Computed values

Q: What does rev-vdW-DF2 give for MoO2(NH)Cl2 adsorbed on Mo/N-terminated β-Mo2N(001)?
A: The N–H bond distance in the adsorbate is 1.02 angstrom and the Mo–O bond distance in the adsorbate is 1.89 angstrom.

Task: estimate the r2SCAN+rVV10 result for initially clean a-HfO₂ with substitutional S_O at an areal density of 7.5 nm⁻² (in-plane supercell area: 1.20 nm2) (remark: a rebuilt layer, which a real surface needn't reach; from a provisional projection; one patch of a glass that a learned potential made; the slab may be too thin).
Answer: S-Hf ICOHP (avg.), added S attached to 2 Hf -5.36 eV and avg. S-Hf bond order from ICOBI, added S on 2 Hf 1.00

Task: estimate the harmonic transition-state theory on r2SCAN+rVV10//rev-vdW-DF2 result for Al(CH₃)BrCl(ads) → Al(CH₃)Br(ads) + Cl(ads) on Al-terminated Al₃Ta(110) (remark: the same calculation in rev-vdW-DF2 missed its lab check on barriers; no saddle was found on the path).
Answer: log10 k_fwd (s⁻¹) at 200 °C 8.0, log10 k_fwd (s⁻¹) at 300 °C 9.0, log10 k_fwd (s⁻¹) at 400 °C 9.8 and log10 of the reactive uptake coefficient per gas-surface collision at T = 300 °C 0.0

Q: What does harmonic transition-state theory on RPBE//rev-vdW-DF2 give for Al(C₂H₅)₃I(ads) + TiI₃(ads) → Al(C₂H₅)₂I(ads) + Ti(C₂H₅)I₃(ads) on Al-terminated γ-TiAl(110) (remark: may include the slab's own magnetism; the program warned about an electronic state; only an estimate, as no saddle converged)?
A: The log10 of the forward rate constant in site⁻¹ s⁻¹ at 200 °C and unit coverages is 3.7, the log10 of the forward rate constant in site⁻¹ s⁻¹ at 300 °C and unit coverages is 4.9, the log10 of the forward rate constant in site⁻¹ s⁻¹ at 400 °C and unit coverages is 5.8 and the log10(k_rev/s⁻¹) at 300 °C, per site at unit coverages is 6.3.

Task: estimate the LAK on r2SCAN geometries result for an O atom (bonded to 1 In and 2 Ga; 3.10 Å from the defect) at interstitial H (charge +1; as a hydroxyl; nearest metals Ga at 2.4 Å, In at 2.7 Å, Ga at 3.3 Å, Zn at 3.5 Å and Ga at 3.7 Å) in amorphous InGaZnO4 of low density (4.75 g/cm³) (remark: such values missed their lab check; a learned potential made the glass).
Answer: NQCC C_Q for ¹⁷O 3.41 MHz

Task: estimate the rev-vdW-DF2//r2SCAN+rVV10 result for HCl adsorbed on the clean GaSb(110) surface (adsorbed without dissociation, 0.63/nm²) (remark: the same calculation in r2SCAN+rVV10 missed its lab check).
Answer: E_slab+ads − E_slab − E_ads,free -0.40 eV

Task: estimate the optB88-vdW//rev-vdW-DF2 result for CHC on the Co/Si-terminated (100) surface of CoSi at an initial SiCl coverage of 9.4 nm⁻² (periodic surface cell of 1.17 square nanometres) (remark: the same calculation in rev-vdW-DF2 missed its lab check on clean surfaces; the layer rearranges into a higher form than its reference, and a lower one may exist).
Answer: formation energy (reference species: CH₄(g), H₂(g)) 4.38 eV and ΔE_ads relative to the clean surface (positive = weaker adsorption) 1.16 eV

Task: estimate the ωB97M-V//ωB97X-D3(BJ) result for the gas-phase reaction e + NbO(NH₂)₃ → Nb(NH₂)₃ + O⁺ + 2e (remark: not checked against measurements; a structure keeps a stray imaginary mode).
Answer: thermochemical threshold E_th(0 K) 21.61 eV

Task: estimate the r2SCAN+rVV10 result for an isolated slab of 6 cation layers cleaved from bulk rutile TiO₂ (P42/mnm) along the (101) plane ((2×1) surface cell of 50 Å², 2 HCl adsorbed per side) (remark: not checked against measurements; these methods wrongly put other TiO2 phases below rutile).
Answer: relative energy (bulk P42/mnm rutile plus free HCl at 0 K taken as zero) 91.7 meV per cation

Q: What does r2SCAN+rVV10//rev-vdW-DF2 give for the decomposition of adsorbed cyclo[CH(SiCl₂)CHCHCHCH] to adsorbed cyclo[CH(SiCl)CHCHCHCH] and adsorbed Cl on Si-terminated PtSi(011) (cell axes b < a < c) (remark: the same calculation in rev-vdW-DF2 missed its lab check)?
A: The energy barrier for the surface reaction from the adsorbed initial state is 0.49 eV.

Task: estimate the r2SCAN+rVV10 result for the band of the antisymmetric C-H stretch of CH3 bonded to N (the 3rd highest in wavenumber of 3 such; 2 modes per cell) at the reacting site after the step O-H* + Mo(NtBu)2(NMe2)2 → O-Mo(NtBu)2(NMe2)* + HNMe2 on low-cristobalite SiO₂(101) (single-silanol coverage: 4.9 nm⁻²) (slab model with a cell area of 1.6 nm²) (remark: such values missed their lab check in r2SCAN+rVV10; the product may have lower forms).
Answer: intensity-weighted mean harmonic frequency 3023 cm^-1, ν_anh (Morse estimate) 2888 cm^-1 and harmonic band position after H → D exchange 2237 cm^-1

Q: What does r2SCAN+rVV10 give for the band of the rock of NH2 bonded to Si (the higher in wavenumber of 2 such; one mode per cell) on amorphous Si3N4 with 4.3 NH2 and 4.3 NH per nm² (1.2 nm² cell) (remark: not checked against measurements; one small patch, and a learned potential made the glass)?
A: The out-of-plane IR intensity per cell is 5.5 km/mol.